Calculated properties

HISS run on monoclinic ordered TiS1.5Se0.5 [C2/m], on the lattice of Zr2S3Se finished: calculated smallest direct gap = 1.624 eV
DD-PBE0 run on rhombohedral KBiSTe [R3m] finished: calculated band gap = 2.06 eV
HSE12 run on tetragonal YInN2 [I-42d] finished: calculated band gap = 2.71 eV
HISS run on trigonal MoSeTe [P-3m1], on the lattice of ZrSeTe finished: net moment = 0.70 μB per atom